Computed values

MgAl2TeS6 (space group C2/c, no. 15) by r2SCAN meta-GGA => mean on site force constant (Mg) 85 N/m, mean on site force constant (Al) 195 N/m, mean on site force constant (Te) 148 N/m, mean on site force constant (S) 135 N/m